Simulation summary

With r2SCAN, we obtain for HgPbSr (space group P6₃mc) a Bader partial charge averaged over Sr sites of 1.38 e, a Bader partial charge averaged over Hg sites of -0.77 e and a Bader partial charge averaged over Pb sites of -0.62 e.

With r2SCAN, we obtain for O₄RaU (space group Pbcm) a theoretical minimum direct band gap of 2.41 eV and a theoretical energy gap including spin-orbit interaction of 1.81 eV.

Calculations on BaCmF5 (space group C2/c) with r2SCAN yield a density of states effective mass for electrons of 43 m_e, a Nc at 300 K of 7e+21 cm⁻³, a separation between the lowest conduction band and the next one of the same spin of 0.00 eV, an effective hole mass for density of states calculations of 30 m_e, an effective density of states in the valence band at 300 K of 4.1e+21 cm⁻³ and an energy separation to the next valence band of the same spin of 0.00 eV.

Calculations on Pu₂Rb₂S₆Ti (space group C2/m) with r2SCAN+rVV10 yield a 4p-projected electron count per Rb site in the occupied bands of 6.0, a rubidium 4p band centre (filled states only, valence band top at zero) of -11.72 eV, a 6d-projected electron count per Pu site in the occupied bands of 2.1, a 5f-projected electron count per Pu site in the occupied bands of 5.3, a plutonium 5f band centre (filled states only, valence band top at zero) of -0.89 eV and a 3d-projected electron count per Ti site in the occupied bands of 2.5.

Calculations on C₆H₉ClN₂ (space group P1̄) with r2SCAN + spin-orbit coupling yield a VB spin splitting of 0.00 meV, a valence-band spin-splitting coefficient α of 0.00 eV Å, a conduction-band spin splitting Δc of 0.00 meV and a linear spin-splitting coefficient of the conduction band of 0.00 eV Å.

With r2SCAN, we obtain for As₂Cu₂LaO₄Te₂ (space group C2/m) an Im ε_inter at ħω = 3 eV of 3.7 and an Im ε_inter at ħω = 5 eV of 6.7.

With r2SCAN, we obtain for Ag₉Sc₃Zn₂ (space group Immm) a mean atomic volume of 18.5 A^3/atom.

Calculations on Ga₂I₆InTl₃ (space group C2/m) with r2SCAN+rVV10 yield a shortest Ga–I distance of 3.25 angstrom, a shortest In–I distance of 3.39 angstrom and a shortest Tl–I distance of 3.42 angstrom.

With r2SCAN+U, we obtain for Cu₅Mn₂O₁₈P₄ (space group C2) a crystallographic density Dx of 4.27 g/cc.

Calculations on B₂MnV₂ (space group Immm) with r2SCAN yield a reflectivity (450 nm) of 51 %, a reflectivity (550 nm) of 50 %, a reflectivity (633 nm) of 57 % and a reflectivity (650 nm) of 58 %.

Calculations on Ba3SrPt2O9 (space group P-3m1) with r2SCAN yield a d ln μ/d ln V of the magnetic moment μ of 0.06 and a B of 117 GPa.

With r2SCAN+rVV10, we obtain for As₂Ba₅O₂ (space group Fmmm) a modulus of elasticity in shear of 11.0 GPa, a Young's modulus E of 30.4 GPa, a Poisson's ratio of 0.38, a crystallographic density Dx of 5.02 g/cc, a B of 41.2 GPa and an elastic anisotropy index Aᵁ of 7.7.